{"formula": "reaction Ru(EtCp)2* → Ru(cyclo[C(CHCH3)CHCHCHCH])(EtCp)* + H* on Ru(0001) precovered with 7.5 NH per nm²", "case": "periodic surface cell of 1.59 square nanometres", "xc": "harmonic transition-state theory on RPBE//rev-vdW-DF2", "remark": "may be too fast, as any rise to the separated fragments isn't counted; the reactant is unbound in this method, so this means little", "decadic logarithm of the forward rate coefficient in s⁻¹ at 200 °C": -6.9, "decadic logarithm of the forward rate coefficient in s⁻¹ at 300 °C": -3.5, "decadic logarithm of the forward rate coefficient in s⁻¹ at 400 °C": -1.1}
{"formula": "BCl2* → BCl* + Cl* on Mo(110) precovered with 23.2 B/nm²", "case": "periodic surface cell of 1.12 square nanometres", "xc": "harmonic transition-state theory on optB88-vdW//rev-vdW-DF2", "remark": "the same calculation in rev-vdW-DF2 missed its lab check on clean surfaces' barriers", "decadic logarithm of the forward rate coefficient in s⁻¹ at 200 °C": 9.3, "decadic logarithm of the forward rate coefficient in s⁻¹ at 300 °C": 9.8, "decadic logarithm of the forward rate coefficient in s⁻¹ at 400 °C": 10.2, "log10 of the reverse reaction rate per site in s⁻¹ at unit coverages and 300 °C": 4.7}